Calculated properties

Dy2O2Te (I4/mmm) | r²SCAN | shear modulus μ 44.4 GPa | Young's modulus of elasticity 114 GPa | Poisson coefficient 0.29 | density 8.46 g/cc | incompressibility K 87.2 GPa | universal anisotropy index A^U 1.6
Ca8ZnGa2 (#12) | r²SCAN | shear modulus μ 17.7 GPa | Young's modulus of elasticity 43.3 GPa | Poisson coefficient 0.22 | density 2.55 g/cc | incompressibility K 25.6 GPa | universal anisotropy index A^U 0.84